{"compound": "V₃Co₆Zn₂Ga", "space_group": "Immm, #71", "method": "DFT (PBEsol)", "formation energy referenced to the Fm3̄m phases of VCo₂Ga and VCo₂Zn [meV per atom]": -0.769, "VRH Poisson's ratio": 0.340, "polycrystalline P-wave velocity [km s⁻¹]": 6.178, "aggregate shear-wave velocity V_S [km s⁻¹]": 3.041, "Debye temperature from elastic wave velocities [K]": 452.8}